r²SCAN run on orthorhombic UB2C finished: absorption of a small sphere in water (400 to 700 nm) = 15 μm²/μm³, absorption of a small sphere in water (700 to 1350 nm) = 5.7 μm²/μm³
r²SCAN run on Nb2AgF11 [Ibam] finished: distance to the next valence band = 0.00 eV